Computed values

## C11b MoSi<sub>2</sub> (112)[1-10] symmetric tilt GB with Ta on Si sites, with 1.22 solute atoms per square nanometre
DFT-r2SCAN results
remark: not checked against measurements
segregation energy at the most favorable site relative to the corresponding bulk MoSi<sub>2</sub> site, negative if segregating: -2.15 eV